S in place of Si at the interface of Y3Si5(0001) on Si(111), 0.65×10¹⁴ per cm² by r²SCAN (remark: an idealized interface; this method failed its lab check) → interfacial segregation energy (Si bulk reference) -2.08 eV, E_seg (relative to bulk Y3Si5) 1.12 eV, n-SBH shift relative to the undoped interface 0.00 eV
tetragonal ZrO2 (101) on a KAuO2 (001) substrate by r2SCAN+rVV10 with HSE06 band edges → VBO (film − the substrate) -4.44 eV, CBO (film − the substrate) -1.65 eV
LaSn3 (111)/RbLaO2 (0001) interface by r2SCAN+rVV10 → shortest distance across the interface 3.89 Å, interfacial dipole 2.01 eV
substitutional Te on the Ge or Si site at the SiO2/Si0.75Ge0.25(001) heterointerface, 1.66×10¹⁴ atoms/cm² by r²SCAN (remark: another sort of site lies lower; energies inside the oxide are probably several eV too high; a lone dopant may differ; an idealized interface; this method failed its lab check) → energy on the Si site in the first atomic layer of Si0.75Ge0.25 relative to the main interface site 2.68 eV, energy difference between the O-substitutional interface site and the main interface site (former minus latter) -0.85 eV, energy for Si-site substitution in the SiO2 interior with respect to the main interfacial site 5.49 eV, energy for O-site substitution in the SiO2 interior with respect to the main interfacial site -0.88 eV